Computed values

Compound	Symmetry	System	Theory	Remark	Result
trigonal MoSe₂Te₂W	P3m1	neutral molybdenum antisite on the tellurium site (next to 3 W), 24-atom cell	rev-vdW-DF2	-	mean outward shift of the defect site's first shell of neighbours -0.144 Å; largest shift of a host atom 0.163 Å
trigonal AlIn₅N₆	P3m1	neutral vacant nitrogen site (site 4 of 6), 36-atom cell	PBE	doubtful: the result may have an error that comes from the set-up or the analysis	mean outward shift of the defect site's first shell of neighbours 0.192 Å
trigonal Mo₂SSe₃	P3m1	neutral sulfur antisite on the selenium site (site 1 of 3), 24-atom cell	rev-vdW-DF2	-	mean outward shift of the defect site's first shell of neighbours -0.023 Å; largest shift of a host atom 0.023 Å
rhombohedral C₂SiTi	R3m	neutral silicon antisite on the carbon site (next to 1 Si and 3 Ti), under -1% of biaxial strain in the (0001) plane (on the ordered crystal's own axes), 64-atom cell	PBEsol	-	mean outward shift of the defect site's first shell of neighbours 0.356 Å; largest shift of a host atom 0.397 Å
tetragonal H₄K₂Pd	I4/mmm	neutral vacant hydrogen site (2-fold site), 35-atom cell	PBEsol	-	mean outward shift of the defect site's first shell of neighbours 0.109 Å; largest shift of a host atom 0.155 Å
Si2Ge5C	P3m1	neutral C vacancy, 32-atom cell	PBEsol	-	mean outward shift of the defect site's first shell of neighbours -1.121 Å; largest shift of a host atom 1.121 Å
rhombohedral GST-124	R3m	neutral vacant tellurium site (next to 3 Ge), 28-atom cell	r2SCAN+rVV10	-	mean outward shift of the defect site's first shell of neighbours 0.141 Å; largest shift of a host atom 0.317 Å
orthorhombic GePt₄Si	Cmmm	neutral vacant germanium site, 24-atom cell	r²SCAN	-	mean outward shift of the defect site's first shell of neighbours -0.081 Å; largest shift of a host atom 0.082 Å
cubic NiSiTa	F4̄3m	neutral nickel antisite on the tantalum site, 24-atom cell	PBEsol	-	mean outward shift of the defect site's first shell of neighbours 0.068 Å; largest shift of a host atom 0.122 Å
TiNbCN	R3m	neutral C vacancy, 28-atom cell	PBEsol	-	mean outward shift of the defect site's first shell of neighbours 0.122 Å; largest shift of a host atom 0.154 Å
CaF2	Fm-3m	neutral Ca vacancy, 24-atom cell	LDA	-	mean outward shift of the defect site's first shell of neighbours 0.132 Å; largest shift of a host atom 0.132 Å
orthorhombic Ge₂O₈SiW	Cmm2	neutral vacant oxygen site (site 2 of 4), 24-atom cell	PBEsol	-	mean outward shift of the defect site's first shell of neighbours -0.113 Å; largest shift of a host atom 0.261 Å